Simulation summary

Task: estimate the r2SCAN meta-GGA result for intermetallic NbRu2Zn in Immm.
Answer: compression modulus 235 GPa